Compound & Space group & Case & Functional & Remark & net magnetic moment μ [μB/atom] \\
\hline
NaFeGe2O6 & C2/c & (001) surface, 7.9 Å film & r2SCAN meta-GGA & not the ground state & 0.50 \\
Ti4CrPd3 & P4/mmm & (110) surface plane, 4.1 Å film & r2SCAN meta-GGA & - & 0.56 \\
Co2Pd2Ni & I4mm & (110) surface plane, 3.7 Å film & HSE06 hybrid DFT & - & 1.13 \\
CoPt2Cu & - & (110) slab, about 8 Å thick, with Ir for the outermost Co & DFT-LDA & - & 0.48 \\
Li2EuGeS4 & I-42m & - & HSE06 hybrid DFT & - & 0.88 \\
MoNi2Zn & - & (110) film, about 7 Å thick, with Cr for the outermost Mo & r2SCAN meta-GGA & - & 0.35 \\
B2 ErZn & - & (110) surface plane, 5.0 Å film & GGA-PBEsol & - & 1.13 \\
Ni8Te & I4/mmm & (001) surface plane, 3.6 Å film & r2SCAN meta-GGA & - & 0.51 \\
KGdPdO3 & C2/m & (100) surface plane, 18.8 Å film & HSEsol & - & 1.17 \\
URh2Ge2 & P4/nmm & (100) surface plane, 8.3 Å film & r2SCAN meta-GGA & not the ground state & 0.43 \\
NiV2O6 & C2/c & - & GGA-PBEsol & - & 0.22 \\
Fe2Pd7 & Fmmm & - & GGA-PBEsol & - & 0.96 \\
HfFe2Ge & Fm-3m & (110) surface plane, 4.2 Å film & r2SCAN meta-GGA & - & 0.95 \\
CoMn & Pm-3m & - & BLYP & - & 2.02 \\
Mn3CoNi4Al8 & I4/mmm & - & rVV10 & - & 0.30 \\
CaIrO4 & P21/c & (010) surface, 7.7 Å film & GGA-PBEsol & - & 0.12 \\
Ti2Co7 & - & (001) slab, about 12 Å thick & r2SCAN meta-GGA & doubtful & 1.02 \\
LiTiTe2 & P-3m1 & (11-20) surface, 9.7 Å film & BEEF-vdW & - & 0.13 \\
Ca5MnP4 & Cm & (010) surface plane, 4.0 Å film & r²SCAN+rVV10 & not the ground state & 0.50 \\
LaNiO6I & P312 & (11-20) surface plane, 5.2 Å film & SOGGA & - & 0.22 \\
CaV2O5 & Cmcm & - & r2SCAN meta-GGA & - & 0.25 \\
RhPd4Ni4 & I4/mmm & (110) surface plane, 11.2 Å film & GGA-PBEsol & - & 0.60 \\
Fe3Al & I4/mmm & (100) surface plane, 10.0 Å film & r2SCAN meta-GGA & - & 1.83 \\
MnFe3PtPd & Pmm2 & - & GGA-PBEsol & doubtful: a reported test of magnetic order or of stability may not show what is said of it & 0.95 \\
PuBr3 & Cmcm & sheet, 1 layer & rVV10 & - & 1.25 \\
Nb2Co7 & - & (001) slab, about 12 Å thick, with Ni for the outermost Co & WC & - & 0.54 \\
Ir4Co & R-3m & (0001) surface plane, 10.8 Å film & r2SCAN meta-GGA & - & 0.41 \\
Tl2VCl3F3 & Fmm2 & - & SCAN+rVV10 & - & 0.11 \\
TiW2Mn & - & (110) film, about 9 Å thick, with Hf for the outermost Ti & GGA-PBEsol & - & 0.19 \\
Co4Ni3 & Immm & (100) surface plane, 4.9 Å film & GGA-PBEsol & - & 1.32 \\
PtNiAl2 & - & (110) slab, about 8 Å thick, with Fe for the outermost Al & HSEsol & - & 1.07 \\
KGdTe4 & P4/nbm & - & HSE12s & - & 1.17 \\